DFT results

Li-Pd-Ga compound Li3Pd4Ga2 (space group P-3m1, no. 164); r²SCAN; unscreened plasma energy of free electrons: 6.07 eV; least unscreened plasma energy over polarisations: 5.31 eV; plasmonic quality −ε1/ε2 at 633 nm: 1.1; sunlight absorbed by an opaque piece: 30 %; daylight through a 10 nm film: 39 %; width of hyperbolic range: 0.00 eV
copper magnesium vanadium oxide (CuMg30VO32) (space group Pmmm, no. 47); r²SCAN+U; mean Bader charge (Cu): 0.67 e; mean Bader charge (Mg): 1.74 e; mean Bader charge (V): 1.87 e; mean Bader charge (O): -1.71 e
cesium vanadium fluoride (CsVF4) (space group P2/c, no. 13); HSE06; sizes of the largest moments within atomic spheres (V): 1.51 μB
BaPtSeO6 (space group P312, no. 149); r²SCAN; elastic constant (C11): 221 GPa; elastic constant (C12): 117 GPa; elastic constant (C13): 59.8 GPa; elastic constant (C33): 142 GPa; elastic constant (C44): 37.5 GPa; elastic constant (C15): -15.5 GPa